| crystal | space group | system | expt. | method | remark | result |
|---|---|---|---|---|---|---|
| Zr-Nb-Os compound ZrNb$_{3}$Os | #160 | - | - | MS-PBEl | - | N(E) within ~0.2 eV of E$_{F}$ 0.891 states/eV per atom |
| MnTiF$_{6}$ (manganese(II) hexafluorotitanate) | #225 | - | MnTiF6 (VF3 type, R-3c): density 3.09 g/cm³ (powder, X-ray density) | GGA-PBEsol | - | unit-cell edge length a 7.904 Å; volumetric mass density 2.917 g/cc; mean nearest-neighbour (NN) spacing 1.901 Å; shortest Mn–neighbor distance in the first coordination shell 2.075 Å; first-shell Mn bond distance (max.) 2.075 Å |
| NaLi3ZrSe2S2 | Cmm2 | - | - | r²SCAN | doubtful | hole effective mass (harmonic mean over directions) 1.811 mₑ |
| C$_{3}$H$_{3}$BrO$_{2}$ | #36 | P = 4 GPa | - | rVV10 | - | optical absorption threshold at 10 per micron 2.602 eV; reflectance at 589 nm 17.18 %; index of refraction at 589 nm 2.416; extinction coefficient κ (λ = 589 nm) 0.000; index of refraction at 193 nm 1.657; extinction coefficient κ (λ = 193 nm) 0.418 |
| MoSn2S4Se2 | P-3m1 | - | - | HSE06 | - | theoretical E$_{g}$ 0.00 eV |
| Cu$_{3}$SiTe$_{4}$ | #121 | - | - | HSE06 | - | N(E) within ~0.2 eV of E$_{F}$ 0.400 states/eV per atom |
| aluminum gallium nitride (AlGaN$_{2}$) | #166 | - | - | r²SCAN | - | theoretical E$_{g}$ 3.03 eV |
| hafnium titanium phosphide (HfTiP) | #189 | -0.5% [11$\bar{2}$0] uniaxial strain | - | r²SCAN | - | unit-cell edge length a 6.768 Å; unit-cell parameter c 3.624 Å; volumetric mass density 8.946 g/cc; mean nearest-neighbour (NN) spacing 2.581 Å; shortest Hf–neighbor distance in the first coordination shell 2.729 Å; first-shell Hf bond distance (max.) 3.024 Å |